crystal & system & theory & remark & result \\
\hline
amorphous HfO2 with 6.7 OH/nm² & reaction O-H* + HfCpCl3 → O-HfCl3* + CpH (HfCpCl3 = trichloro(cyclopentadienyl)hafnium) at a full inhibitor layer of acetic acid (bound by AcOH + OH* → C2H3O2* + H2O; 6.7 per nm²), less one molecule per cell,, surface cell area 1.19 nm² & optB88-vdW//r2SCAN+rVV10 & not checked against measurements; a surface atom is drawn up, over an unknown barrier; one patch of a glass that a learned potential made & reaction energy from the separated reactants to the adsorbed products -0.82 eV; reaction energy to the fully separated products, referenced to the separated reactants -0.32 eV \\
TiN (100), bare & reaction LaCp3 → C15H14La* + H* (by C-H scission, on the surface's metal atoms; LaCp3 = tris(cyclopentadienyl)lanthanum), surface cell area 1.16 nm² & r2SCAN+rVV10 & not checked against measurements & reaction energy from the separated reactants to the adsorbed products -1.32 eV \\
amorphous SiO2 with 4.1 OH/nm² & reaction O-H* + Mn(EtCp)2 → O-Mn(EtCp)* + EtCpH (Mn(EtCp)2 = bis(ethylcyclopentadienyl)manganese), surface cell area 1.45 nm² & r2SCAN+rVV10 & not checked against measurements; one patch of a glass that a learned potential made; the gas's spin state is unsure; the slab has a lower form & reaction energy from the separated reactants to the adsorbed products -1.74 eV; reaction energy to the fully separated products, referenced to the separated reactants -0.40 eV; overall reaction energy, separated reactants to separated products (annealed surface) -0.69 eV \\
clean W(110) surface & reaction Ru(acac)3 → C15H20O6Ru* + H* (by C-H scission; Ru(acac)3 = tris(acetylacetonato)ruthenium), surface cell area 1.48 nm² & rev-vdW-DF2//r2SCAN+rVV10 & not checked against measurements & ΔE, separated reactants → adsorbed products, annealed surface -6.12 eV \\
clean Ru(0001) surface & reaction [C7H5O2]* + Ru(tmm)(CO)3 → [C7H5O2]Ru(tmm)(CO)2* + CO (Ru(tmm)(CO)3 = tricarbonyl(trimethylenemethane)ruthenium) at a full inhibitor layer of benzoic acid (bound by PhCOOH → C7H5O2* + ½ H2; 1.9 per nm²), surface cell area 1.57 nm² & r2SCAN+rVV10 & not checked against measurements & reaction energy from the separated reactants to the adsorbed products 0.69 eV; reaction energy to the fully separated products, referenced to the separated reactants 0.87 eV \\
hydroxylated m-ZrO2(-111) surface (4.5 bridging OH/nm²) & reaction Ru(acac)3 → RuC15H21O6* (in which its C bonds to the surface's O; Ru(acac)3 = tris(acetylacetonato)ruthenium), surface cell area 1.33 nm² & HSE06-D3(BJ)//r2SCAN+rVV10 & not checked against measurements & reaction energy from the separated reactants to the adsorbed products -1.95 eV \\
clean Cu(111) surface & reaction SiMe2Cl2 → SiMe2Cl* + Cl* (SiMe2Cl2 = dichlorodimethylsilane), surface cell area 0.88 nm² & r2SCAN+rVV10 & not checked against measurements & reaction energy from the separated reactants to the adsorbed products -1.17 eV \\
OH-terminated wz-CoO(0001), 5.7 bridge-bonded OH per nm², a model for cobalt's native oxide & reaction Ru(tmm)(CO)3 → C7H5O3Ru* + H* (by C-H scission, and then H2O leaves to the gas; Ru(tmm)(CO)3 = tricarbonyl(trimethylenemethane)ruthenium) at a full inhibitor layer of butylphosphonic acid (bound by BuPO3H2 → PC4H10O3* + H*; 2.8 per nm²), less one molecule per cell,, surface cell area 1.40 nm² & HSE06-D3(BJ)//r2SCAN+rVV10 & not checked against measurements & reaction energy from the separated reactants to the adsorbed products 0.08 eV; reaction energy to the fully separated products, referenced to the separated reactants 0.73 eV \\